## MgZn3S2Te2 (space group C2)
DFT-r2SCAN results
frequency of the lowest Γ-point optical mode (negative values denote imaginary frequencies): 69.34 cm⁻¹

## In₂SnBr₂I₂ (space group C2/m)
DFT-r2SCAN results
frequency of the lowest Γ-point optical mode (negative values denote imaginary frequencies): -28.23 cm⁻¹
average ε_∞: 6.446
long-wavelength refractive index n_∞ averaged over polarisation directions: 2.539